Calculated properties

compound  space group  system  method  GGA-PBEsol bandgap Eg [eV]
SrCu  No. 194  compare: elements  DFT-PBEsol  0.00
NiSi4  No. 164  compare: mixture  DFT-PBEsol  0.00
Mg3Cu2Sn3  Imm2  compare: mixture  DFT-PBEsol  0.00
Tc2AlSi2  No. 139  compare: mixture  DFT-PBEsol  0.00
FeNi2P2  P-4m2  compare: mixture  DFT-PBEsol  0.00
MgZrGe  No. 62  compare: mixture  DFT-PBEsol  0.00